DFT results

At the SevenNet-l3i5 (machine-learned potential) level, CuF4Mg (space group Cmmm, no. 65) shows a ΔHf of -2.5 eV per atom.